| Formula | Space group | System | Theory | Remark | Result |
|---|---|---|---|---|---|
| intermetallic PtNi2 | P-3m1 | in the unit cell of CoNi2 | r2SCAN | - | N(E) within ~0.2 eV of E_F 1.151 states/eV per atom; average v_F 3.670 10⁵ m/s; spin polarization around the Fermi energy -77.20 %; maximum local spin moment 0.761 μB |
| orthorhombic-II HfO2 | - | ε_[010] = -1%, uniaxial | PBEsol | - | optical transition energy (median) 8.795 eV; strain energy per atom 0.987 meV per atom; uniaxial stress (+ tensile, − compressive) -3.022 GPa |
| PbAg2C2O6 | P-3 | - | HSE06 | - | calculated E_g^dir 4.484 eV |
| intermetallic CoNi4Ag3 | Cmmm | - | TASK | - | net magnetization 0.55 μB/atom |
| SiGe4C3 | I-42m | +4.5% biaxial strain in the (100) plane, other dimensions held | PET-MAD-S 1.6 (machine-learned potential) | - | strain energy per atom 51.15 meV per atom; average in-plane stress (σ_xx + σ_yy)/2 (tensile > 0) 11.87 GPa |
| BaCu2S2 | I4/mmm | -1.5% uniaxial strain along [110] | PBEsol | - | strain energy per atom 1.036 meV per atom; uniaxial stress (+ tensile, − compressive) -1.167 GPa |
| HfFe2Ge | Fm-3m | - | HSE06 | - | average volume per atom 12.9 A^3/atom |
| La6As3PSe2 | C2/m | - | PBEsol | - | average volume per atom 27.8 A^3/atom |
| AgFe2SbTe4 | Aem2 | -1.2% (001) biaxial strain | PBEsol | - | calculated bandgap energy 0.00 eV |
| barium ruthenium iron oxide (Ba2RuFeO6) | P4/mmm | P4/mmm chemical order, 33% hetero-pairs | r2SCAN | - | net magnetization 0.74 μB/atom |
| intermetallic MnCo | Pm-3m | ε_[001] = +4.5%, uniaxial | LDA | - | average volume per atom 10.9 A^3/atom |
| intermetallic Mn2CoMg | F-43m | - | r2SCAN+rVV10 | not the ground state | net magnetization 2.16 μB/atom |